DFT results

AgBr8Hg2Tl2 (space group C2/m) was studied in r2SCAN+rVV10, where its Tl 6s PDOS per atom integrated over occupied states equals 2.0, its mean energy of the filled thallium 6s states measured from the Fermi level equals -4.00 eV, its Tl 6p PDOS per atom integrated over occupied states equals 0.8, its Ag 4d PDOS per atom integrated over occupied states equals 9.6, its mean energy of the filled silver 4d states measured from the Fermi level equals -3.77 eV and its Hg 5d PDOS per atom integrated over occupied states equals 9.9.